First-principles data

When a bilayer of MoSiGeN4 (N-Si-N-Mo-N-Ge-N from the bottom) sliding from AbBcBbA BaAcAaB to AbBcBbA CbBaBbC stacking (stacking listed bottom to top, anions in uppercase) is calculated with r2SCAN+rVV10 (remark: not checked against measurements), the magnitude of the electrostatic potential step across a lone MoSiGeN4 layer on this lattice is 0.527 V, the change in the electrostatic potential step (vacuum above minus below) is 86.3 mV, the switchable 2D polarization (half the magnitude of the change in the vertical dipole per area) is 0.382 pC/m, the interlayer binding energy (in AbBcBbA BaAcAaB stacking) is 29.58 meV/Å², the sliding barrier (out of AbBcBbA BaAcAaB stacking) is 44.70 meV per unit cell and the sliding barrier per area (out of AbBcBbA BaAcAaB stacking) is 5.963 meV/Å².